Crystal & Symmetry & Case & Functional & Remark & Result \\
\hline
baddeleyite-type hafnium oxide & - & defect pair of a zirconium-for-hafnium substitution and interstitial oxygen, -1 charge state, S = 1/2, symmetry close to C1 & r²SCAN on HSE06 geometries & this charge is never the stable one & combined contribution of all hafnium atoms to the net spin magnetisation -0.03 electrons; combined contribution of all oxygen atoms to the net spin magnetisation 1.04 electrons; combined contribution of all zirconium atoms to the net spin magnetisation -0.01 electrons \\
HZO (HfZrO4) & Pc & defect pair of a fluorine-for-oxygen substitution and a fluorine-for-oxygen substitution, polar orthorhombic phase with Hf and Zr ordered in alternate (001) planes, defect charge +1, S = 1/2, on the O site having 1 Hf + 2 Zr neighbours at a mean 2.11 Å and the O site having 2 Hf + 1 Zr neighbours at a mean 2.11 Å, roughly C1 symmetry & HSE06 hybrid DFT & this charge is never the stable one & combined contribution of all fluorine atoms to the net spin magnetisation 0.04 electrons; combined contribution of all hafnium atoms to the net spin magnetisation 0.09 electrons; combined contribution of all oxygen atoms to the net spin magnetisation 0.26 electrons; combined contribution of all zirconium atoms to the net spin magnetisation 0.61 electrons \\
α-quartz SiO2(0001) with 9.7 geminal silanols per nm² & - & one impact of a neutral 50 eV Ar atom, incident along the normal, aimed at a point 0.1 Å from the highest Si atom, on a line that passes 1.36 Å from O at the top and 1.42 Å from O 0.2 Å below the top, slab at 0 K & r²SCAN molecular dynamics & not checked against measurements; the total energy wasn't well conserved; one trajectory, not a mean & reflected Ar kinetic energy 1.56 eV; E_out/E_in for reflected Ar 3.1 % \\
amorphous In-Ga-Zn oxide (In:Ga:Zn = 10:1:1) & - & In atom (neighbours O at 1.99, 2.05, 2.06 and 2.07 Å; nearest metal Zn at 3.15 Å; 2.17 Å from the defect) at an O vacancy (charge +2; the missing O was bonded to 4 In; nearest metals In at 2.0 Å, In at 2.2 Å, In at 2.3 Å, In at 2.3 Å and Ga at 3.4 Å) & LAK ΔSCF on r²SCAN geometries & not checked against measurements; a learned potential made the glass; without the cell's charged background, about 0.2 eV higher per unit of positive charge & In 3d binding energy relative to the average for indium in the defect-free film 0.07 eV \\
the aqueous cleavage of the Ge-Ge bond of Ge(GeH3)(OH)2-GeH3 (a cluster model of germanium) by OH⁻ & - & 6 further explicit waters, etchant at 1 mol/L, associative path & ωB97M-V/SMD//B3LYP-D4 & this method missed its lab check & E_el(reactant complex) − E_el(separated reactants) -60.9 kJ/mol; E_el(TS1) − E_el(separated reactants) for Ge–O bond formation with H transfer -14.7 kJ/mol; E_el(INT1, adduct) − E_el(separated reactants) -47.6 kJ/mol; E_el(TS2, Ge–Ge breaking) − E_el(separated reactants) -12.5 kJ/mol; INT2 electronic energy relative to infinitely separated reactants (bond broken, new substituent on the central atom) -18.9 kJ/mol; relative electronic energy of TS3 (H transfer, separated reactants set to zero) 11.3 kJ/mol \\
aqueous Si-Si bond oxidation reaction Si(SiH3)F2-SiH3 + H2O2 (cluster model of silicon) & - & 1 further explicit water, etchant at 1 mol/L, an alternative to the lowest path found, one-step oxidation & LC-ωPBE-D3(BJ)/SMD//B3LYP-D4 & this method missed its lab check & largest free energy barrier at 25 °C measured from the reactants or any preceding minimum 133.1 kJ/mol \\
beta-gallium oxide & C2/m & sulfur-for-oxygen substitution, charge +3, spin 1/2, on the O site with 3 Ga at a mean 1.91 Å, about C1 symmetry, nucleus: S with 1 O at 1.58 Å and 2 Ga at 2.36 to 2.51 Å, part of the defect and with the most spin & HSE06 hybrid DFT & this charge is never the stable one & C_Q(³³S) 43.3 MHz; quadrupolar asymmetry parameter η_Q 0.68; N↑ − N↓ in the atom's Voronoi cell 0.591 electrons; s-orbital spin population in the atom's PAW sphere 0.015 electrons; p-projected spin magnetization within the atom's PAW sphere 0.389 electrons; atomic d spin population ρ_d (PAW sphere) 0.006 electrons \\
amorphous In-Zn-O with In:Zn = 1:2 & - & 14 O atoms (those within 4 Å of the defect) at an O vacancy holding one H (charge -1; as H on metal; the missing O was bonded to 4 Zn; nearest metals Zn at 1.6 Å, Zn at 1.6 Å, Zn at 1.8 Å, Zn at 2.1 Å and Zn at 3.3 Å) & r2SCAN meta-GGA & not checked against measurements; a learned potential made the glass; it may ionize in a larger cell; metals trap two of the electrons, and in HSE06 such forms are almost never as stable as charge +1; without the cell's charged background, about 0.2 eV higher per unit of positive charge & average initial-state O 1s BE shift vs. the same atoms in the defect-free cell -0.11 eV \\
a-InGaZnO (In:Ga:Zn = 1:3:2) & - & O atom (bonded to 3 Ga at 1.82 to 1.91 Å), quenched, defect-free, sample ID 8 & HSE06 on r²SCAN geometries & such values missed their lab check; a learned potential made the glass & oxygen-17 quadrupolar coupling C_Q 5.71 MHz \\
ferroelectric o-phase (Pca21) Hf0.5Zr0.5O2 (111) layer between two grounded Ru (0001) contacts & - & 6 cation planes thick, ordered alloy, hcp Ru strained to fit the film, abrupt single-domain model, polarization counted from cubic fluorite, with Hf in place of all the outermost cations at its top interface, at the bottom electrode & RPBE on r²SCAN+rVV10 geometries & the same calculation in r2SCAN+rVV10 missed its lab check; includes any change in the interface's bonding & ferroelectric modulation of the electron barrier height (polarisation away from minus towards the electrode) -0.21 eV \\
elementary step SiH3Cl* → SiH2Cl* + H* on RuSi(110) (CsCl structure, Ru/Si termination) precovered with 14.4 Si nm⁻² & - & simulation cell of 0.97 nm² in the surface plane & harmonic transition-state theory on rev-vdW-DF2 & this method missed its lab check on clean surfaces' barriers; the surface itself rearranges & log10 of the backward rate constant in site⁻¹ s⁻¹ at 300 °C and unit coverages 2.8 \\
initially bare 4H-SiC(11-20), after adsorbing 3.7 O per nm² & - & 1.07 nm² cell & RPBE//r²SCAN+rVV10 & a lower structure may exist; a rebuilt layer, which a real surface needn't reach; r2SCAN+rVV10 missed its lab check on level shifts & ΔE_vac vs. the unmodified surface (referenced to the potential deep in the slab) 0.11 eV \\
Ag in bcc Mo (lattice diffusion) & - & - & r2SCAN meta-GGA & this method missed its lab check & migration energy of the Ag–vacancy pair on Mo sites 1.39 eV \\
gas-phase protolysis of the niobium complex Nb(N(CH3)2)5 by HCOOH to give Nb(N(CH3)2)4(HCOO) + HN(CH3)2 & - & - & PW6B95-D3(BJ)//ωB97X-D3(BJ) & the same calculation in ωB97M-V missed its lab check on transition metals' reaction enthalpies & reaction enthalpy ΔH_r (298 K) -94.4 kJ/mol \\
bare C54-phase TiSi2(001) & - & C atom (bonded to 3 H and N; C-N 1.46 Å; one of 5 alike) of intact adsorbed SiH(NMe2)3, adsorption density 0.64 nm⁻² & RPBE ΔSCF on r²SCAN+rVV10 geometries & its lab check passed, but had no case like this; the thin slab distorts; the surface is metastable, as it has a lower form; the hole is probably overscreened in this small cell & C 1s binding energy (referenced to the Fermi level, calibrated to one measured line) 286.42 eV \\
β-Si3N4(0001) with 6.0 NH2/nm² and 6.0 NH/nm² & - & band of the free N-H stretch of hydrogen-bonded NH2 bonded to Hf and Si (one mode per cell) at the reacting site before the step N-HfCl2(NH2)* + NH3 → N-HfCl(NH2)2* + HCl (earlier: HfCl4 binds at N-H and loses Cl as HCl, then NH3 replaces the grafted group's Cl with NH2, releasing HCl), lateral cell size 1.5 nm² & r²SCAN+rVV10 & such values missed their lab check in r2SCAN+rVV10; rough for a hydrogen-bonded group & 0→1 transition wavenumber (Morse oscillator estimate) 3287 cm^-1 \\
gas-phase dissociative ionization e⁻ + Mn(MeCp)(CO) → Mn(CO) + MeCp⁺ + 2 e⁻ & - & - & CCSD(T)//ωB97X-D3(BJ) & not checked against measurements; spin-contaminated; a ground state's spin is unsure; a ligand is only loosely held, with no true bond & 0 K thermochemical threshold energy 11.01 eV \\
reaction Ru(CH2C(CH)CH2)(CO)3* → Ru(CO)3* + CH2C(CH)CH2* on Ru(0001) precovered with 12.6 O per nm² & - & simulation cell of 1.59 nm² in the surface plane & r²SCAN+rVV10//rev-vdW-DF2 & the same calculation in rev-vdW-DF2 missed its lab check on clean surfaces' barriers; the barrier may be too high, as the path starts above the reactants' lowest state; it binds differently on the clean surface; the clean surface's cell may differ in width; the clean surface's value is doubtful & ΔE_TS relative to the clean surface (gas-phase reference for both) 4.98 eV \\
SiH2(NEt2)2 adsorbed on hydroxylated wurtzite ZnO(0001), with 5.6 bridging OH per nm² & - & undissociated, 0.69 molecules/nm² & RPBE-D3//r²SCAN+rVV10 & not checked against measurements; the slab has an unscreened polarization field; a bond of the surface opens & adsorption energy (negative if bound) -2.26 eV \\
amorphous In-Ga-O with In:Ga = 2:1 & - & 17 O atoms (those within 4 Å of the defect) at an O vacancy holding two H (charge 0; as two H on metals; the missing O was bonded to 1 In and 2 Ga; nearest metals Ga at 2.0 Å, Ga at 2.1 Å, In at 2.4 Å, In at 2.9 Å and Ga at 3.6 Å) & r2SCAN meta-GGA & not checked against measurements; a learned potential made the glass & average initial-state O 1s BE shift vs. the same atoms in the defect-free cell -0.01 eV \\
the aqueous equilibrium [WO4]²⁻ + C3H6O3 ⇌ [WO3(C3H4O3)]²⁻ + H2O & - & ligand, in any protonation state: L-lactate & ωB97M-V/SMD//B3LYP-D4 with no outer waters & not checked against measurements, and ωB97M-V/SMD's mean absolute error on binding constants is 9.3 log units & log K value for the reaction at 25 °C 7.3; Δ_rG⦵(25 °C) -41.6 kJ/mol \\
one adsorbed Au atom on an W(211) substrate & - & - & GGA-PBEsol & - & adatom–W bond length (shortest) at the lowest-barrier diffusion transition state 2.70 Å; vertical distance above the clean surface's outermost atom at the saddle of the minimum-barrier hop 1.46 Å; QTAIM (Bader) charge at the saddle point of the lowest-barrier hop -0.58 e; magnitude of the Hirshfeld atomic spin population N↑ − N↓ of the adatom at the easiest hop's saddle point 0.00 μB \\
wurtzite AlN with Mg on 25% of the cation sites and Zr on 25% of the cation sites, with the dopants confined to every second basal plane & - & stress-free, Al24Mg12Zr12N48 cell, single domain & GGA-PBEsol & the same calculation in r2SCAN+rVV10 missed its lab check & piezoelectric charge coefficient (d33) 24.4 pm/V; piezoelectric charge coefficient (d31) -9.0 pm/V; piezoelectric charge coefficient (d15) -6.2 pm/V; d33,f (clamped film, along c) 12.60 pm/V \\
OH-terminated Si(111) (one OH per top-layer Si) & - & etch step (*Si)3Si(OH) + HF(g) + H2O(g) → (*Si)2SiF(OH) + *SiH + H2O(g) (HF breaking the Si-Si back bond, with H2O as the proton's relay), periodic slab with a lateral area of 1.15 nm² & rev-vdW-DF2//r²SCAN+rVV10 & not checked against measurements & simultaneous adsorption energy of both reactant molecules (below zero when bound) -1.71 eV; ΣE(isolated products) − ΣE(isolated reactants) -0.71 eV; energy of the adsorbed products relative to the separated reactants -1.25 eV; energy required to desorb the volatile reaction product 0.53 eV \\
Rh(CH2CHCHCH2)Cp adsorbed on Rh(100) & - & - & RPBE//rev-vdW-DF2 & the same calculation in rev-vdW-DF2 missed its lab check; an adsorbate's ring lies on the surface, and has nearly left its metal & formation energy (against Rh(CH2CHCHCH2)Cp(g)) -1.25 eV; E_form (ref. Rh(s), CH4(g), H2(g)) 10.53 eV \\
hydroxylated α-Al2O3(0001) surface with 15.3 bridging OH groups per nm² & - & ordered monolayer of the silanetriol C11H27NO3Si (O-H* + R-Si(OH)3 → O-Si(OH)2R* + H2O, R = 11-aminoundecyl), areal density 3.41 nm⁻², 2-molecule supercell & optB88-vdW on rev-vdW-DF2 geometries & not checked against measurements; the silanes aren't cross-linked & average reaction energy per adsorbate (uncoated surface and gas as reference, negative = favourable) -1.77 eV \\
dangling-bond C adatom (over second-layer C, Si3 backbonds) near SiO2/4H-SiC on the polar faces & - & 0.5 Å into the amorphous SiO2 from interface 1, the Si face, (0001), of 4H-SiC against SiO2, total charge +1, reaction: among the atoms of C-H + H on an anion, a step that breaks C-H and C-H and forms C-C, Si-C and H-H & HSE06 hybrid DFT & one path at one site in one model; a more direct path may be much lower; more than one step, with one saddle converged; this method missed its lab check & forward activation energy 3.04 eV \\
intermediate in the aqueous oxidation of the Si-Si bond of Si(OH)3-Si(SiH3)(GeH3)2 (a cluster model of SiGe) by H2O2 & - & 3 further explicit waters, etchant at 1 mol/L, multistep oxidation; at this point: adduct & ωB97M-V/SMD//B3LYP-D4 & - & Wiberg bond order between the central Si and the leaving Si 0.79; IAO partial charge of the central Si 1.58 e; leaving Si atom charge (IAO) -0.18 e \\
adsorbate-free Cu(111) & - & surface Cu atom (bonded to 9 Cu, and to W of the adsorbate; 0.1 Å below the adsorbate-free surface's top heavy atom) beside reacted WO2Cl2 (split into ClO2W (on Cu) and Cl (on Cu)), adsorption density 1.14 nm⁻² & r²SCAN ΔSCF on r²SCAN+rVV10 geometries & its lab check passed, but had no case like this; other products may be lower & Cu 2p3/2 binding energy (referenced to the Fermi level, calibrated to one measured line) 933.09 eV; Cu 2p3/2 core-level shift with respect to the substrate line 0.29 eV; initial-state term of ΔE_B(Cu 2p3/2) relative to the substrate line 0.58 eV; final-state contribution to the Cu 2p3/2 core-level shift relative to the substrate peak -0.29 eV \\
a-InGaZnO (In:Ga:Zn = 2:1:3) & - & O atom (bonded to 1 Ga and 3 Zn; 3.86 Å from the defect) at interstitial H (charge -1; as a hydroxyl; nearest metals Zn at 2.5 Å, In at 2.5 Å, Zn at 2.5 Å, Zn at 2.6 Å and In at 2.7 Å) & r2SCAN meta-GGA & such values missed their lab check; a learned potential made the glass; it may ionize in a larger cell; metals trap two of the electrons, and in HSE06 such forms are almost never as stable as charge +1 & oxygen-17 quadrupolar coupling C_Q 1.00 MHz; η_Q 0.42 \\
the gas-phase ligand exchange W((CH3)3CN)2(N(CH3)2)2 + SiH2Cl2 → W((CH3)3CN)2(N(CH3)2)Cl + SiH2ClN(CH3)2 & - & - & PW6B95-D3(BJ)//ωB97X-D3(BJ) & not checked against measurements & activation enthalpy ΔH‡ at 298 K for the singlet pathway from isolated reactants -7.8 kJ/mol \\
zircon-type ZrSiO4 & - & manganese-for-silicon substitution & DD-RSH-CAM & this method missed its lab check on levels & free-to-bound emission linewidth at 300 K (hole capture in charge state -2) 0.89 eV \\